DFT results

Crystal	System	Functional	Binding energy (positive if they attract) (Fermi level at the host's own trapped hole's level) [eV]	Binding energy (positive if they attract) (Fermi level at mid-gap) [eV]	Binding energy (positive if they attract) (Fermi level at the conduction band's bottom) [eV]	Binding energy (positive if they attract) (between neutral defects) [eV]
monoclinic HfO2	substitutional lutetium on the hafnium site adjacent to a missing oxygen atom	HSE06	0.25	0.77	-0.32	4.03